Simulation summary

According to DFT-HSE06, Hg_{Si} in α-quartz silica [P3221] (charge -1, spin 1/2, about C2 symmetry, nucleus: O with 1 Si at 1.58 Å and 1 Hg at 2.20 Å, 2.2 Å from the atom with the most spin, mean of 2 alike) has an isotropic ¹⁷O HFCC of -27.5 MHz, an anisotropic part b of the ¹⁷O hyperfine interaction (A∥ = a_iso + 2b) of -37.7 MHz, a Voronoi spin population of the atom of 0.228 electrons, a s-orbital spin population in the atom's PAW sphere of 0.005 electrons and a PAW-sphere p spin population of the atom of 0.198 electrons.